Calculated properties

PET-OMat-S (machine-learned potential) gives Al5P3As2 (space group No. 8) an E_f of -0.56 eV atom⁻¹.

DFT-PBEsol predicts that Cu2Al2SeTe3 (space group No. 5) has an E_f of -0.36 eV atom⁻¹.

PBEsol+D3(BJ) gives MgCd4Se2Te3 (space group No. 8) (remark: doubtful: it includes the strain energy of another functional's geometry) an E_f of -0.41 eV atom⁻¹.

MACE-MPA-0 (machine-learned potential) gives ilmenite-type MgGeO3 an E_f of -2.29 eV atom⁻¹. Experimentally, MgGeO3 (phase not stated) has a formation enthalpy of -1208.3 kJ/mol (298 K).

DFT (LDA) predicts that YScAl2O6 (space group No. 31) (remark: doubtful: it includes the strain energy of another functional's geometry) has an E_f of -3.69 eV atom⁻¹.

PET-OMat-S (machine-learned potential) predicts that MgIn2CuAl3Ge2 (space group No. 38) has an E_f of 0.00 eV atom⁻¹.

DFT-HSE06 predicts that Zn8SeTe7 (space group No. 25) has an E_f of -0.64 eV atom⁻¹.

MACE-MPA-0 (machine-learned potential) predicts that Sn2Si4CGe5 (space group No. 146) has an E_f of 0.21 eV atom⁻¹.

DFT-PBEsol gives SrAl2TiO6 (space group No. 15) an E_f of -3.11 eV atom⁻¹.

SevenNet-l3i5+D3(BJ) (machine-learned potential) predicts that a nanosheet of In3GaTeSe3 has an E_f of -0.37 eV atom⁻¹.

DFT-r2SCAN gives KZnP (space group No. 187) an E_f of -0.58 eV atom⁻¹.

DFT-PBEsol predicts that AgRh3Pt5 (space group No. 42) has an E_f of 0.06 eV atom⁻¹.

rev-vdW-DF2 gives Mo2WVSe5Te3 (space group No. 6) an E_f of -0.47 eV atom⁻¹.

PET-OMAD-S (machine-learned potential) predicts that Mo4W5Ir3Pt3Al9 (space group No. 1) has an E_f of -0.21 eV atom⁻¹.

DFT (LDA) gives V2Pd3 (space group I4/mmm) (remark: doubtful: it includes the strain energy of another functional's geometry) an E_f of -0.24 eV atom⁻¹.

vdW-DF3-opt2 gives ZrCuSi (space group No. 62) (remark: doubtful: it includes the strain energy of another functional's geometry) an E_f of -0.69 eV atom⁻¹.

AM05 gives SnGe4Si (space group No. 8) (remark: doubtful: it includes the strain energy of another functional's geometry) an E_f of 0.05 eV atom⁻¹.

MACE-MPA-0 (machine-learned potential) gives Sr2MgIr4Sn3 (space group P-4m2) an E_f of -0.46 eV atom⁻¹.

DFT-HSE06 predicts that Sc4SnBiN2 (space group No. 187) (remark: doubtful: it includes the strain energy of another functional's geometry) has an E_f of -1.30 eV atom⁻¹.

DFT-HSE06 gives MgYAg6 (space group No. 12) an E_f of -0.19 eV atom⁻¹.

DFT-r2SCAN predicts that Ti6Rh8NiPd (space group I4/mmm) has an E_f of -0.71 eV atom⁻¹.

DFT-r2SCAN predicts that InGaAl3Sb5 (space group No. 44) has an E_f of -0.25 eV atom⁻¹.

optB86b-vdW gives K5LiSbAs (space group No. 160) an E_f of -0.45 eV atom⁻¹.

DFT-HSE06 predicts that La2ZnPtO6 (space group No. 14) (remark: doubtful: it includes the strain energy of another functional's geometry) has an E_f of -2.35 eV atom⁻¹.

DFT-r2SCAN gives AuCu3In (space group Imma) an E_f of -0.04 eV atom⁻¹.

DFT-r2SCAN predicts that NbVNi6 (space group P-6m2) has an E_f of -0.22 eV atom⁻¹.

PET-OMat-S (machine-learned potential) gives Ti3Ga (space group Pmmn) an E_f of -0.31 eV atom⁻¹.

vdW-DF2 predicts that VPt8 (space group No. 139) (remark: doubtful: it includes the strain energy of another functional's geometry) has an E_f of -0.10 eV atom⁻¹.

DFT (LDA) predicts that GaAl3AsP2Bi (space group No. 8) has an E_f of -0.28 eV atom⁻¹.

MS0 gives TiIrGe (space group Pnma) (remark: doubtful: it includes the strain energy of another functional's geometry) an E_f of -0.82 eV atom⁻¹.

rVV10 gives Ga8TeSe3S4 (space group No. 8) an E_f of -0.60 eV atom⁻¹.

DFT (LDA) predicts that Sc5GaN6 (space group No. 123) has an E_f of -2.04 eV atom⁻¹.